Sr2LaGaO5 (Fmmm), strontium antisite on the lanthanum site by r²SCAN with HSE06 band edges → luminescence band width at 300 K for capture of an electron by the defect with charge 0 0.64 eV